First-principles data

r2SCAN predicts that MgYPd4SnPb (space group C2/m) has a density of states within about 0.4 eV of the Fermi level of 0.403 states/eV per atom and an energy of mixing from MgYPd4Sn2 and MgYPd4Pb2 in the R-3m structure of -2.545 meV/atom.

rVV10 gives the neutral selenium vacancy (V_Se) (site 5 of 5) in Hf3Sn2Se5Te5 (space group P1) (30 atoms per supercell) a density of states within about 0.4 eV of the Fermi level of 0.306 states/eV per atom.